Q: What does PBEsol give for Bi substituting for Au in Au3Cu (Pm-3m) (1 in 24)?
A: The substitution energy is 0.87 eV.

Task: estimate the r2SCAN result for a substitutional Zn impurity at the Fe site in L21 AlFeCo2 (substituted fraction x = 1/8).
Answer: substitution energy 1.30 eV

Task: estimate the r2SCAN+rVV10 result for a substitutional Cr impurity at the Mn site in Mn3Ag4Te8 (R-3m) (substituted fraction x = 1/6) (remark: doubtful: it includes the strain energy of another functional's geometry).
Answer: substitution energy -0.02 eV

Q: What does MACE-MPA-0 (machine-learned potential) give for Br substituting for S in Na2Al2SSe3 (C2) (1 in 6)?
A: The substitution energy is 0.76 eV.

Task: estimate the r2SCAN result for a substitutional Au impurity at the Ru site (8-fold site) in Zn8Ru3Y3 (C2/m) (substituted fraction x = 1/6).
Answer: substitution energy 0.05 eV

Q: What does MACE-MPA-0 (machine-learned potential) give for a substitutional In impurity at the Nb site (site 1 of 2) in RhNb (Pmma) (substituted fraction x = 1/12)?
A: The substitution energy is 0.26 eV.

Q: What does r2SCAN+rVV10+SOC give for Sn substituting for Ga in InGa3PSb3 (R3m) (1 in 12) (remark: doubtful: it includes the strain energy of another functional's geometry)?
A: The substitution energy is 1.06 eV.

Task: estimate the PBEsol result for a substitutional Sc impurity at the Cr site (12-fold site) in Cr23C6 (Fm-3m) (substituted fraction x = 1/23).
Answer: substitution energy 0.46 eV

Task: estimate the r2SCAN result for a substitutional Sn impurity at the Al site in AlLa3BeS7 (P6_3) (substituted fraction x = 1/4).
Answer: substitution energy 3.05 eV

Q: What does BEEF-vdW give for a substitutional As impurity at the Cd site in CdAg2SiS4 (Pmn2_1) (substituted fraction x = 1/4) (remark: doubtful: it includes the strain energy of another functional's geometry)?
A: The substitution energy is 2.34 eV.

Task: estimate the PBEsol result for Sb substituting for P (next to 3 Nb and 3 Ta) in Ta2Nb4As3P3 (C2) (1 in 9).
Answer: substitution energy 2.50 eV

Q: What does r2SCAN+D3(BJ)-ATM give for a substitutional Tl impurity at the Rb site (site 2 of 2) in Rb4CsI5 (R-3m) (substituted fraction x = 1/12) (remark: doubtful: it includes the strain energy of another functional's geometry)?
A: The substitution energy is 2.05 eV.

Q: What does rev-vdW-DF2 give for a substitutional Zn impurity at the Ni site in NiTi3 (Pm-3n) (substituted fraction x = 1/8) (remark: doubtful: it includes the strain energy of another functional's geometry)?
A: The substitution energy is 0.28 eV.

Task: estimate the BEEF-vdW result for a substitutional Fe impurity at the Ru site in Ni3RuLa2Si4 (P-4m2) (substituted fraction x = 1/4) (remark: doubtful: it includes the strain energy of another functional's geometry).
Answer: substitution energy 0.82 eV

Task: estimate the SevenNet-l3i5 (machine-learned potential) result for a substitutional Te impurity at the S site (site 1 of 2) in tin monosulfide (P4/m) (substituted fraction x = 1/16) (remark: doubtful: it includes the strain energy of another functional's geometry).
Answer: substitution energy 0.42 eV

Task: estimate the PET-OMat-S (machine-learned potential) result for a substitutional Cu impurity at the Mg site in ZnMgSiO4 (Pmc2_1) (substituted fraction x = 1/4).
Answer: substitution energy 4.75 eV